formula  functional  interfacial energy [J m⁻²]
Mg/BP(001) Schottky junction  r2SCAN  0.48
V3Si/Si(100) Schottky junction, with interfacial Te  r2SCAN  1.19
ScNi2 on O-terminated diamond(110)  r2SCAN  -2.65
HfNi2Ga/CdS(0001) Schottky junction  r2SCAN  -1.11
HfH2/4H-SiC(000-1) Schottky junction  r2SCAN  2.04
TiH2/diamond(100) Schottky junction  r2SCAN  3.05
Hf2Cu/Ge(100) Schottky junction  r2SCAN  -0.11
Au2Ga/SiGe(110) Schottky junction  r2SCAN  0.34